{"formula": "TiZrGe", "sg": "I4/mmm", "xc": "DFT-LDA", "near-Fermi-level density of states (DOS, window half-width ≈ 0.2 eV) [states/eV per atom]": 0.969}
{"formula": "VNbN2", "sg": "P3m1", "case": "using the NbAlN2 cell parameters", "xc": "HSE", "near-Fermi-level density of states (DOS, window half-width ≈ 0.2 eV) [states/eV per atom]": 0.295, "mean magnitude of the group velocity on the Fermi surface [10⁵ m/s]": 4.270}